{"compound": "Co5CuTi6 intermetallic", "space_group": "Cmmm, No. 65", "system": "+2% biaxial strain in the (100) plane", "method": "PBEsol", "density of states N(E) averaged over approximately EF ± 0.4 eV [states/eV per atom]": 1.141, "spin polarisation of the electronic states near the Fermi level [%]": 9.26, "largest on-site spin moment [μB]": 0.736, "ΔE vs. the undeformed cell [meV atom⁻¹]": 7.496, "avg. in-plane stress (+ = tension) [GPa]": 4.631}
{"compound": "VPd5Te", "space_group": "P4/mmm", "system": "+1.5% uniaxial strain along [001]", "method": "PBEsol", "density of states N(E) averaged over approximately EF ± 0.4 eV [states/eV per atom]": 0.883, "largest on-site spin moment [μB]": 1.526, "ΔE vs. the undeformed cell [meV atom⁻¹]": 1.032, "σ_uniaxial (tensile > 0) [GPa]": 1.586}
{"compound": "Cr3Pt12Al", "space_group": "P4/mmm", "method": "PBEsol+SOC", "density of states N(E) averaged over approximately EF ± 0.4 eV [states/eV per atom]": 0.961, "largest on-site spin moment [μB]": 2.644, "maximum absolute local orbital moment [μB]": 0.149}
{"compound": "Hf2MoTiO8 (hafnium molybdenum titanium oxide)", "space_group": "C222, No. 21", "method": "PBEsol", "density of states N(E) averaged over approximately EF ± 0.4 eV [states/eV per atom]": 0.297, "spin polarisation of the electronic states near the Fermi level [%]": 70.22, "largest on-site spin moment [μB]": 1.279}